DFT results

HSE06 on r2SCAN+rVV10 geometries gives a bilayer of WSSe (Se-W-S from the bottom) on WSSe (S-W-Se from the bottom) in AbA BcB stacking (sites lettered from the bottom, anions in capitals) (remark: not checked against measurements) an energy splitting of the two highest occupied bands at K of 41 meV and a difference in mean electrostatic potential at the atomic sites (upper layer minus lower) of -32.0 mV.
HSE gives Si on Hf's site in HfSiO4 [I41/amd] (charge +2, spin 1, about C1 symmetry, nucleus: Hf with 8 O at 2.05 to 2.56 Å, 4.07 Å from the atom with the most spin) (remark: a lower, rearranged state exists; the isotropic part lacks core polarization) a principal component of A(¹⁷⁷Hf) with the smallest absolute value of -7.55 MHz, a ¹⁷⁷Hf principal hyperfine coupling constant (middle by magnitude) of -8.18 MHz and a principal component of A(¹⁷⁷Hf) with the largest absolute value of -8.52 MHz.
r²SCAN gives an N atom (bonded to 5 Ti at 2.00 to 2.15 Å; 2.1 Å from the defect's centre; 1.1 Å into the electrode from the electrode's outer plane that the polarization points towards) (the lower in binding energy of 2 such) at a Ti vacancy (in the electrode's outer plane that the polarization points towards) in a stack of TiN(111)/orthorhombic Hf0.5Zr0.5O2/TiN(111) stack with 5.6 additional O atoms per nm² (remark: one small model of the interface; the oxide has a head-to-head domain wall) a ground-state Bader charge of N of -1.74 e.
transition-state theory on optB88-vdW//r2SCAN+rVV10 predicts that the reaction HfCp2Me2 → Hf(C5H5)2Me* + Me* (HfCp2Me2 = bis(cyclopentadienyl)dimethylhafnium) at a full inhibitor layer of ethanol (bound by EtOH → C2H5O* + ½ H2; 6.7 per nm²) on bare W(110) (1.48 nm² cell, gas at 10 Pa) (remark: not checked against measurements; its electronic state is in doubt; the inhibitors move aside, over an unknown barrier; with estimated vibrations) has a log10 of the forward rate constant from the adsorbed state (s⁻¹) at 250 °C of -23.6.
r²SCAN predicts that an O atom (neighbours Ga at 1.86 Å (which has 4 O), Ga at 1.90 Å (4 O), Ga at 2.08 Å (5 O); 1.71 Å from the defect) at an O vacancy (charge +1; the missing O was bonded to 2 Ga and 1 Zn; nearest metals Ga at 1.7 Å, Ga at 2.5 Å, Zn at 2.8 Å, Ga at 3.4 Å and Ga at 3.6 Å) in amorphous Ga-Zn oxide (Ga:Zn = 5:1) (remark: not checked against measurements; a learned potential made the glass; it may ionize in a larger cell; this form is never the stable one in HSE06) has a one-third of the trace of the ¹⁷O hyperfine tensor of -134 MHz, a principal value of A(¹⁷O) with the smallest magnitude of -126 MHz, a principal ¹⁷O hyperfine coupling constant of intermediate magnitude of -126 MHz and a ¹⁷O HFC tensor principal value of greatest magnitude of -151 MHz.
optB88-vdW//rev-vdW-DF2 gives SiClI2* → SiClI* + I* on Ni/Si-terminated NiSi(111) (remark: not checked against measurements; the surface itself rearranges; a bond is so stretched that an adsorbate may be little more than its pieces) a Δ_rE for separately adsorbed species of -0.66 eV.
HISS predicts that an O vacancy near the interface of HfO2/SiO2 on Si(001) (2.1 Å into the amorphous SiO2 from interface 2, the first interface of SiO2 with HfO2, at a site bonded to 2 Si) (remark: one site in one model; includes a wider rearrangement of the stack; the same calculation in HSE06 missed its lab check) has a trap energy E_T − E_V for the +2/0 transition, referenced to the Si valence band of 0.05 eV.
HSE06 on r2SCAN+rVV10 geometries gives baddeleyite-type (P21/c) HfO2 with Sc substituting 6.25% of the cations, dopant-compensating vacancies on 1.56% of the O sites and additional uncompensated vacancies on 1.56% of the O sites (stress-free, one quasi-random Hf30Sc2O62 cell) (remark: not checked against measurements) an energy relative to the polar orthorhombic Pca2_1 phase of -63.6 meV per formula unit.
HSE predicts that polar orthorhombic (Pca21) Hf0.25Zr0.75O2 with uncompensated vacancies on 3.12% of the O sites (stress-free, one quasi-random Zr24Hf8O62 cell, single domain, axis 1 the long one and 3 along the polarization as counted from fluorite) (remark: not checked against measurements) has a piezoelectric coefficient d33 of -2.9 pm/V, a piezoelectric coefficient d31 of -3.3 pm/V, a piezoelectric coefficient d32 of -2.1 pm/V, a piezoelectric coefficient d15 of -3.4 pm/V, a piezoelectric coefficient d24 of 6.7 pm/V and a d33,f of a substrate-clamped film along the c axis of -4.50 pm/V.
GGA-PBEsol predicts that the bcc Mo(110)/hcp Ru(0001) (2 ML)/bcc Mo(110) junction (listed from the bottom up, matched at 14:15:14 surface cells, strained by up to 1.8%, each crystal's close-packed rows turned from the last one's by 11° then 11°) (remark: the same calculation in r2SCAN missed its lab check; an idealized interface; a layer is distorted or partly rebuilt) has a Dupré work of adhesion of the Ru/upper Mo interface of 5.69 J/m².
PBEsol ΔSCF on r2SCAN+rVV10 geometries predicts that a C atom (in C2H8HfInO3; bonded to 3 H and In; one of 2 alike) of the adsorbed product of the step Hf-O-H* + InMe3 → Hf-O-InMe2* + CH4 (earlier: HfCl4 binds at O-H and loses Cl as HCl, then H2O replaces the grafted group's Cl with OH, releasing HCl (three times)) on hydroxylated α-cristobalite SiO2(101) (single silanols, 4.9 OH/nm²) (coverage 0.61 per nm²) (remark: its lab check passed, but had no case like this; the product may have lower forms) has a binding energy E_b of the carbon 1s level with respect to the vacuum level of the surface without adsorbates (calibrated to one measured line) of 289.50 eV.
r2SCAN+rVV10 gives the reaction Y(HCOO)* + HCOOH(g) → Y(HCOO)2* + H* (on O) at a top Y atom (originally bonded to 5 O) on pristine bixbyite Y2O3(111) surface (1.94 nm² cell) (remark: not checked against measurements; a state may be metastable) a reaction energy of the ligand's uptake of -2.31 eV.
RPBE-D3//r2SCAN+rVV10 gives hexafluorobutadiene adsorbed on fluorinated monoclinic HfO2(001), with 7.6 bridging F per nm² (coverage 0.95 per nm², reacted: split into C4F5 (on Hf and O) and F (on Hf), 1 C-F bond opened) (remark: not checked against measurements; one of several forms of this termination; the surface is metastable, as it has a lower form; other products may be lower) an adsorption energy of the reacted state relative to the gas-phase molecule (negative if exothermic) of -1.39 eV.
r2SCAN-D4//ωB97X-D3(BJ) predicts that NCO⁻ formation from gaseous WF5(NCO) by electron-induced ion-pair dissociation, leaving WF5⁺ (remark: not checked against measurements) has a thermochemical threshold at 0 K of 9.40 eV.
a collision-limit estimate on ωB97M-V//PBE0-D3(BJ) gives the gas-phase reaction RuCl2 → RuCl + Cl (remark: not checked against measurements; spin-orbit coupling is treated only roughly) a log10 of the upper-bound first-order rate constant (s⁻¹) in the high-pressure limit at 200 °C of -26.0, a log10 of the upper-bound first-order rate constant (s⁻¹) in the high-pressure limit at 300 °C of -18.5 and a log10 of the upper-bound first-order rate constant (s⁻¹) in the high-pressure limit at 400 °C of -13.3.
B2GP-PLYP-D3(BJ)//ωB97X-D3(BJ) predicts that gaseous SiHBr2 (name: dibromosilyl radical) (remark: not checked against measurements) has a vertical IE of 8.62 eV, a vertical electron affinity (VEA) of 1.58 eV, an EA (adiabatic) of 2.47 eV and an anion VDE of 3.17 eV.
CCSD(T)//PBE0-D3(BJ) gives the gas-phase reaction CH3C(CH2)OH → CH3CCH + H2O (remark: not checked against measurements) a 298 K enthalpy of reaction of 112.5 kJ mol⁻¹.
RPBE//rev-vdW-DF2 predicts that SiH3OC(CH3)(CHC(CH3)(O)) adsorbed on Ir(211) (remark: the same calculation in rev-vdW-DF2 missed its lab check on binding energies; a lower, chelated state may have been missed; some starts fell apart, so it may be short-lived) has a harmonic Gibbs free energy of adsorption at 10 Pa and 200 °C of 0.44 eV, a harmonic Gibbs free energy of adsorption at 10 Pa and 300 °C of 0.75 eV and a harmonic Gibbs free energy of adsorption at 10 Pa and 400 °C of 1.05 eV.
scalar-relativistic r2SCAN gives the sulfur–krypton neutral-atom pair in isolation (lowest electronic state found, the interaction energy over the bare nuclei's repulsion) (remark: not checked against measurements) a Coulomb screening factor for atoms 1.1 Å apart of 0.0103, a Coulomb screening factor for atoms 1.2 Å apart of 0.00736, a Coulomb screening factor for atoms 1.3 Å apart of 0.00518, a Coulomb screening factor for atoms 1.4 Å apart of 0.00360, a Coulomb screening factor for atoms 1.5 Å apart of 0.00248 and a Coulomb screening factor for atoms 1.6 Å apart of 0.00170.
r2SCAN ΔSCF on HSE06 geometries predicts that a Si atom (bonded to 3 O at 1.61 to 1.62 Å and 1 Si at 2.43 Å; 1.3 Å from the defect's centre; 4.4 Å into the amorphous SiO2 from the interface) at an O vacancy (charge 0; 3.9 Å into the amorphous SiO2 from the interface) in a stack of (001)Si/SiO2 structure (model no. 2) (remark: atoms' shifts narrowly missed their lab check; one small model of the interface; the frozen core made Si's shifts 12% too large in test molecules) has a XPS binding-energy shift of Si 2p from the same atom's defect-free value of -0.61 eV.
HSE06 on r2SCAN geometries gives an O atom (neighbours Zn at 2.05 Å (which has 4 O), Zn at 2.07 Å (4 O), In at 2.15 Å (4 O), In at 2.17 Å (5 O); 2.92 Å from the defect) at an O vacancy (charge +1; the missing O was bonded to 3 In and 1 Ga; nearest metals In at 2.4 Å, In at 2.4 Å, In at 2.6 Å, Ga at 2.9 Å and Zn at 3.1 Å) in amorphous In-Ga-Zn oxide (In:Ga:Zn = 1:2:1) (remark: a learned potential made the glass; it may ionize in a larger cell; this form is never the stable one in HSE06) an atomic s spin population ρ_s in the PAW sphere of 0.012 electrons and a p-electron spin moment of the atom within its PAW sphere of 0.071 electrons.
r2SCAN+rVV10//rev-vdW-DF2 gives an adlayer of C6H6 on Si-terminated TiSi(210) (axes b < c < a) (1.95 nm² cell) (remark: not checked against measurements) a mean adsorption energy (per adsorbate, negative for favorable adsorption) at a surface density of 0.5 nm⁻² of -0.70 eV, a mean adsorption energy (per adsorbate, negative for favorable adsorption) at a surface density of 1.0 nm⁻² of -0.70 eV, a mean adsorption energy (per adsorbate, negative for favorable adsorption) at a surface density of 1.5 nm⁻² of -0.69 eV, a mean adsorption energy (per adsorbate, negative for favorable adsorption) at a surface density of 2.1 nm⁻² of -0.69 eV, a mean adsorption energy (per adsorbate, negative for favorable adsorption) at a surface density of 2.6 nm⁻² of -0.66 eV and a mean adsorption energy (per adsorbate, negative for favorable adsorption) at a surface density of 3.1 nm⁻² of -0.65 eV.
LAK + Boltzmann transport with a constant mean free path predicts that tetragonal BaNi2P2 [I4/mmm, No. 139] (r2SCAN structure) (remark: the same calculation in r2SCAN missed its lab check; so anisotropic that a polycrystal's value can lie far from the mean) has a 1/(e·abs(mean R_H)) at 295 K of 9.95 ×10²² cm⁻³ and a Hall mobility at 295 K normalized to a 1 nm mean free path of 0.589 cm² V⁻¹ s⁻¹.
PBEsol (partly with r2SCAN force constants) + T-matrix and Boltzmann transport gives a Be_Ga center in rhombohedral indium gallium zinc oxide [R3m, No. 160] (ordered model, charge -1, no free-carrier scattering, 1e20 defects/cm³) (remark: the same calculation in r2SCAN missed its lab check on dopants that give free carriers; the real, disordered material conducts heat much less well) an average phonon-defect scattering rate at 0.5 THz due to the mass difference only of 0.0046 ns⁻¹, an average phonon-defect scattering rate at 1 THz due to the mass difference only of 0.068 ns⁻¹, an average phonon-defect scattering rate at 1.5 THz due to the mass difference only of 0.33 ns⁻¹, an average phonon-defect scattering rate at 2 THz due to the mass difference only of 0.90 ns⁻¹, an average phonon-defect scattering rate at 3 THz due to the mass difference only of 1.9 ns⁻¹ and an average phonon-defect scattering rate at 4 THz due to the mass difference only of 5.9 ns⁻¹.